bcc molybdenum with its (110) face coated by a thin layer of melt-quenched Al2O3, overlayer of 49 atoms/nm², configurational average (n = 2), 112 Å² surface supercell
functional: DFT (r2SCAN)
remark: a learned potential made the layer
mean length of the Mo–Al bonds joining the added atoms to the substrate: 2.87 Å
mean length of the Mo–O bonds joining the added atoms to the substrate: 2.16 Å